Computed values

Crystal	Symmetry	Functional	Net magnetic moment [μB per atom]
2H delafossite cuprous chromite	-	r2SCAN+U	0.00
LaRuP	P4/nmm	r²SCAN	0.00